Formula  Space group  Theory  Result
FrCoF6  P-1  r2SCAN+U  Co 3d PDOS per atom integrated over occupied states 6.5; centre of gravity of the occupied Co 3d states with respect to the top of the valence band -4.80 eV; F 2p PDOS per atom integrated over occupied states 5.5; centre of gravity of the occupied F 2p states with respect to the top of the valence band -1.81 eV
monoclinic ScTe2  C2/m  r2SCAN+rVV10  Sc 3d PDOS per atom integrated over occupied states 1.8; centre of gravity of the occupied Sc 3d states with respect to the Fermi energy -2.19 eV; Te 5s PDOS per atom integrated over occupied states 1.8; centre of gravity of the occupied Te 5s states with respect to the Fermi energy -11.35 eV; Te 5p PDOS per atom integrated over occupied states 4.4; centre of gravity of the occupied Te 5p states with respect to the Fermi energy -3.00 eV
C19H14FNO2  P-1  r2SCAN+rVV10  N 2p PDOS per atom integrated over occupied states 3.3; centre of gravity of the occupied N 2p states with respect to the top of the valence band -6.24 eV; F 2p PDOS per atom integrated over occupied states 5.3; centre of gravity of the occupied F 2p states with respect to the top of the valence band -6.17 eV
ZrNb4Ru5  P4/mmm  r2SCAN  Zr 4d PDOS per atom integrated over occupied states 2.9; centre of gravity of the occupied Zr 4d states with respect to the Fermi energy -3.26 eV; Nb 4d PDOS per atom integrated over occupied states 4.0; centre of gravity of the occupied Nb 4d states with respect to the Fermi energy -3.41 eV; Ru 4d PDOS per atom integrated over occupied states 7.3; centre of gravity of the occupied Ru 4d states with respect to the Fermi energy -3.39 eV
hexagonal Zr10Ga3Sb3  P-62m  r2SCAN  Sb 5s PDOS per atom integrated over occupied states 1.4; centre of gravity of the occupied Sb 5s states with respect to the Fermi energy -10.49 eV; Sb 5p PDOS per atom integrated over occupied states 3.5; centre of gravity of the occupied Sb 5p states with respect to the Fermi energy -3.78 eV
monoclinic MgAl6O10  Cm  r2SCAN  Al 3p PDOS per atom integrated over occupied states 0.7; centre of gravity of the occupied Al 3p states with respect to the top of the valence band -5.95 eV; O 2p PDOS per atom integrated over occupied states 5.2; centre of gravity of the occupied O 2p states with respect to the top of the valence band -4.90 eV
trigonal EuAlTeO6  P312  r2SCAN  Te 5s PDOS per atom integrated over occupied states 0.7; centre of gravity of the occupied Te 5s states with respect to the top of the valence band -9.09 eV; Te 5p PDOS per atom integrated over occupied states 1.3; centre of gravity of the occupied Te 5p states with respect to the top of the valence band -5.23 eV; O 2p PDOS per atom integrated over occupied states 5.0; centre of gravity of the occupied O 2p states with respect to the top of the valence band -2.35 eV
tetragonal YPdAg2  I4/mmm  r2SCAN  Y 4d PDOS per atom integrated over occupied states 2.2; centre of gravity of the occupied Y 4d states with respect to the Fermi energy -2.89 eV; Pd 4d PDOS per atom integrated over occupied states 9.4; centre of gravity of the occupied Pd 4d states with respect to the Fermi energy -3.31 eV; Ag 4d PDOS per atom integrated over occupied states 9.8; centre of gravity of the occupied Ag 4d states with respect to the Fermi energy -5.31 eV
Sc5HfZn4  P4/mmm  r2SCAN  Sc 3d PDOS per atom integrated over occupied states 2.1; centre of gravity of the occupied Sc 3d states with respect to the Fermi energy -1.45 eV; Hf 5d PDOS per atom integrated over occupied states 3.2; centre of gravity of the occupied Hf 5d states with respect to the Fermi energy -1.04 eV; Zn 3d PDOS per atom integrated over occupied states 9.9; centre of gravity of the occupied Zn 3d states with respect to the Fermi energy -7.24 eV
monoclinic KPb2NpO6  C2/m  r2SCAN  K 3p PDOS per atom integrated over occupied states 6.0; centre of gravity of the occupied K 3p states with respect to the top of the valence band -11.75 eV; Pb 6s PDOS per atom integrated over occupied states 1.8; centre of gravity of the occupied Pb 6s states with respect to the top of the valence band -5.42 eV; Pb 6p PDOS per atom integrated over occupied states 0.9; centre of gravity of the occupied Pb 6p states with respect to the top of the valence band -2.38 eV
orthorhombic ZrPt  Pnma  r2SCAN  Zr 4d PDOS per atom integrated over occupied states 3.0; centre of gravity of the occupied Zr 4d states with respect to the Fermi energy -2.75 eV; Pt 5d PDOS per atom integrated over occupied states 8.8; centre of gravity of the occupied Pt 5d states with respect to the Fermi energy -4.10 eV
Sr2NiGe3  Pmm2  r2SCAN  Ni 3d PDOS per atom integrated over occupied states 9.0; centre of gravity of the occupied Ni 3d states with respect to the Fermi energy -1.65 eV; Ge 4s PDOS per atom integrated over occupied states 1.5; centre of gravity of the occupied Ge 4s states with respect to the Fermi energy -8.68 eV; Ge 4p PDOS per atom integrated over occupied states 3.3; centre of gravity of the occupied Ge 4p states with respect to the Fermi energy -2.69 eV